Calculated properties

low-density amorphous InGaZnO₄ (4.75 g/cm³), Zn atom (bonded to 4 O; 3.55 Å from the defect) at interstitial H (charge +1; as a hydroxyl; nearest metals Zn at 2.4 Å, In at 2.5 Å, Zn at 2.8 Å, Zn at 2.9 Å and Ga at 3.2 Å)
functional: r2SCAN
remark: such values missed their lab check; a learned potential made the glass; includes a lasting rearrangement of the glass
quadrupole coupling C_Q of ⁶⁷Zn: 37.4 MHz
field-gradient asymmetry η: 0.38